Calculated properties

1. gas-phase reaction GeEt4 + HF → GeEt3F + C2H6: ωB97M(2)//PBE0-D3(BJ) ΔH_rxn at 298 K -96.3 kJ mol⁻¹
2. the gas-phase reaction Rh(MeCp)(chd) → Rh(cyclo[CH2CHCHCHCHCH])(MeCp) + H, chd: 1,3-cyclohexadiene: RPBE//PBE0-D3(BJ) (remark: not checked against measurements) ΔrH(298 K) 315.0 kJ mol⁻¹
3. insertion reaction ScBr₃ + SiH₂ → Sc(SiH₂Br)Br₂ in the gas phase: PW6B95-D3(BJ)//ωB97X-D3(BJ) (remark: the same calculation in ωB97M-V missed its lab check on transition metals' reaction enthalpies; the bond is only partly broken in the product) ΔrH(298 K) -178.4 kJ mol⁻¹
4. the gas-phase oxidative addition RuCl2(CO)2 + H2 → RuH2Cl2(CO)2: PBE0-D3(BJ)//ωB97X-D3(BJ) (remark: the same calculation in ωB97M-V missed its lab check on transition metals' reaction enthalpies; a species has a lower, rearranged form) ΔrH(298 K) 5.1 kJ mol⁻¹